| formula | case | theory | remark | result |
|---|---|---|---|---|
| amorphous oxide with a metal composition of In:Ga:Zn = 1:4:1 | Ga atom (bonded to 4 O; 2.90 Å from the defect) at an O vacancy (charge +2; the missing O was bonded to 1 In and 2 Ga; nearest metals Ga at 2.4 Å, In at 2.5 Å, Ga at 2.9 Å, Ga at 2.9 Å and Ga at 3.3 Å) | LAK on r2SCAN geometries | such values missed their lab check; a learned potential made the glass | quadrupole interaction constant C_Q of the ⁷¹Ga nucleus -11.0 MHz |
| Ga2O3 in the amorphous state | Ga atom (bonded to 5 O at 1.86 to 2.24 Å), pristine structure from quench run 4 | r²SCAN | such values missed their lab check; a learned potential made the glass | quadrupole interaction constant C_Q of the ⁷¹Ga nucleus -17.6 MHz; asymmetry parameter η of the electric field gradient tensor 0.77 |
| InGaZnO4 (amorphous, low density, 5.24 g/cm³) | Ga atom (neighbours O at 1.82, 1.87, 1.88 and 1.89 Å; nearest metal Zn at 3.10 Å; 2.37 Å from the defect) at interstitial H (charge +1; as a hydroxyl; nearest metals Ga at 2.4 Å, Zn at 2.5 Å, Ga at 2.7 Å, Ga at 3.4 Å and Zn at 3.5 Å) | r²SCAN | such values missed their lab check; a learned potential made the glass | quadrupole interaction constant C_Q of the ⁷¹Ga nucleus 11.6 MHz; asymmetry parameter η of the electric field gradient tensor 0.73 |
| amorphous In-Ga-Zn oxide (In:Ga:Zn = 3:1:2) | Ga atom (bonded to 4 O; to 5 O without the defect; 2.28 Å from the defect) at an O vacancy holding one H (charge +1; as H on metal; the missing O was bonded to 2 In, 1 Ga and 1 Zn; nearest metals In at 2.0 Å, In at 2.2 Å, Ga at 2.3 Å, Zn at 2.9 Å and Ga at 3.3 Å) | r²SCAN | such values missed their lab check; a learned potential made the glass | quadrupole interaction constant C_Q of the ⁷¹Ga nucleus 12.5 MHz; asymmetry parameter η of the electric field gradient tensor 0.41 |
| amorphous oxide with a metal composition of In:Ga:Zn = 2:1:1 | Ga atom (bonded to 4 O at 1.83 to 1.92 Å), pristine structure from quench run 7 | r2SCAN with semicore states | such values missed their lab check; a learned potential made the glass | quadrupole interaction constant C_Q of the ⁷¹Ga nucleus 26.0 MHz |
| amorphous oxide with a metal composition of In:Ga:Zn = 3:2:1 | Ga atom (bonded to 5 O; 2.24 Å from the defect) at an O vacancy (charge +2; the missing O was bonded to 2 In and 2 Ga; nearest metals In at 2.2 Å, Ga at 2.2 Å, Ga at 2.3 Å, In at 2.4 Å and In at 3.0 Å) | r²SCAN | such values missed their lab check; a learned potential made the glass; includes a lasting rearrangement of the glass | quadrupole interaction constant C_Q of the ⁷¹Ga nucleus 16.6 MHz; asymmetry parameter η of the electric field gradient tensor 0.43 |
| amorphous In-Ga mixed oxide with a molar In-to-Ga ratio of 2:1 | Ga atom (bonded to 4 O; 2.91 Å from the defect) at an O vacancy holding two H (charge 0; as two H on metals; the missing O was bonded to 3 In and 1 Ga; nearest metals Ga at 1.9 Å, In at 2.2 Å, In at 2.3 Å, In at 2.5 Å and In at 3.4 Å) | LAK on r2SCAN geometries | such values missed their lab check; a learned potential made the glass | quadrupole interaction constant C_Q of the ⁷¹Ga nucleus 19.1 MHz |
| amorphous In-Ga-Zn oxide (In:Ga:Zn = 2:2:1) | Ga atom (bonded to 5 O; 3.58 Å from the defect) at interstitial H (charge -1; as a hydroxyl; nearest metals Ga at 2.4 Å, In at 2.6 Å, In at 2.7 Å, In at 3.2 Å and In at 3.2 Å) | r²SCAN | such values missed their lab check; a learned potential made the glass; metals trap two of the electrons, and in HSE06 such forms are almost never as stable as charge +1; includes a lasting rearrangement of the glass | quadrupole interaction constant C_Q of the ⁷¹Ga nucleus 8.4 MHz; asymmetry parameter η of the electric field gradient tensor 0.75 |
| amorphous In-Ga-Zn oxide (In:Ga:Zn = 1:3:2) | Ga atom (bonded to 5 O; to 4 O without the defect; 3.29 Å from the defect) at an O vacancy (charge +2; the missing O was bonded to 1 In, 1 Ga and 1 Zn; nearest metals In at 2.4 Å, Zn at 2.4 Å, Ga at 3.2 Å, Ga at 3.3 Å and In at 3.4 Å) | LAK on r2SCAN geometries | such values missed their lab check; a learned potential made the glass; includes a lasting rearrangement of the glass | quadrupole interaction constant C_Q of the ⁷¹Ga nucleus 12.6 MHz |
| amorphous In-Ga mixed oxide with a molar In-to-Ga ratio of 3:1 | Ga atom (neighbours O at 1.79, 1.86 and 1.87 Å; H at 1.61 Å; nearest metal In at 2.99 Å; 1.61 Å from the defect) at an O vacancy holding two H (charge +2; as one H on metal and a hydroxyl; the missing O was bonded to 1 In and 2 Ga; nearest metals In at 1.8 Å, Ga at 1.8 Å, Ga at 2.7 Å, Ga at 2.9 Å and Ga at 3.5 Å) | HSE06 on r2SCAN geometries | such values missed their lab check; a learned potential made the glass | quadrupole interaction constant C_Q of the ⁷¹Ga nucleus -16.7 MHz; asymmetry parameter η of the electric field gradient tensor 0.43 |
| amorphous In-Ga mixed oxide with a molar In-to-Ga ratio of 1:1 | Ga atom (bonded to 5 O; 3.62 Å from the defect) at an O vacancy (charge +2; the missing O was bonded to 1 In and 2 Ga; nearest metals Ga at 1.9 Å, In at 2.5 Å, Ga at 2.7 Å, In at 3.4 Å and Ga at 3.5 Å) | r²SCAN | such values missed their lab check; a learned potential made the glass; includes a lasting rearrangement of the glass; the sign means little, as η is near 1 | quadrupole interaction constant C_Q of the ⁷¹Ga nucleus -12.4 MHz; asymmetry parameter η of the electric field gradient tensor 0.96 |
| amorphous Ga-Zn oxide (Ga:Zn = 5:1) | Ga atom (bonded to 5 O; 3.59 Å from the defect) at an O vacancy (charge 0; the missing O was bonded to 2 Ga and 1 Zn; nearest metals Ga at 1.6 Å, Ga at 1.8 Å, Zn at 2.5 Å, Ga at 3.0 Å and Ga at 3.3 Å) | LAK on r2SCAN geometries | such values missed their lab check; a learned potential made the glass | quadrupole interaction constant C_Q of the ⁷¹Ga nucleus -18.0 MHz |
| amorphous In-Ga mixed oxide with a molar In-to-Ga ratio of 1:5 | Ga atom (bonded to 5 O; to 4 O without the defect; 3.89 Å from the defect) at an O vacancy holding one H (charge -1; as H on metal; the missing O was bonded to 3 Ga; nearest metals Ga at 2.1 Å, Ga at 2.2 Å, Ga at 2.3 Å, Ga at 3.1 Å and Ga at 3.7 Å) | HSE06 on r2SCAN geometries | such values missed their lab check; a learned potential made the glass; metals trap two of the electrons, and in HSE06 such forms are almost never as stable as charge +1; includes a lasting rearrangement of the glass | quadrupole interaction constant C_Q of the ⁷¹Ga nucleus 24.6 MHz |
| amorphous In-Ga mixed oxide with a molar In-to-Ga ratio of 1:2 | Ga atom (bonded to 4 O at 1.83 to 1.87 Å), pristine structure from quench run 2 | r²SCAN | such values missed their lab check; a learned potential made the glass | quadrupole interaction constant C_Q of the ⁷¹Ga nucleus 8.3 MHz; asymmetry parameter η of the electric field gradient tensor 0.72 |
| amorphous In-Ga-Zn oxide (In:Ga:Zn = 1:1:4) | Ga atom (bonded to 4 O; 3.51 Å from the defect) at an O vacancy (charge 0; the missing O was bonded to 4 Zn; nearest metals Zn at 1.7 Å, Zn at 1.8 Å, Zn at 2.0 Å, Zn at 2.1 Å and Zn at 2.8 Å) | LAK on r2SCAN geometries | such values missed their lab check; a learned potential made the glass | quadrupole interaction constant C_Q of the ⁷¹Ga nucleus 17.0 MHz |
| amorphous oxide with a metal composition of In:Ga:Zn = 2:1:2 | Ga atom (bonded to 4 O at 1.84 to 1.88 Å), pristine structure from quench run 4 | r²SCAN | such values missed their lab check; a learned potential made the glass | quadrupole interaction constant C_Q of the ⁷¹Ga nucleus 24.1 MHz; asymmetry parameter η of the electric field gradient tensor 0.43 |
| amorphous oxide with a metal composition of In:Ga:Zn = 1:2:1 | Ga atom (neighbours O at 1.81, 1.83 and 1.92 Å; H at 1.58 Å; nearest metal Zn at 2.78 Å; 1.58 Å from the defect) at an O vacancy holding two H (charge +2; as one H on metal and a hydroxyl; the missing O was bonded to 1 In, 2 Ga and 1 Zn; nearest metals Ga at 1.7 Å, Ga at 2.2 Å, In at 2.4 Å, Zn at 2.5 Å and Zn at 3.6 Å) | r²SCAN | such values missed their lab check; a learned potential made the glass | quadrupole interaction constant C_Q of the ⁷¹Ga nucleus 23.2 MHz; asymmetry parameter η of the electric field gradient tensor 0.45 |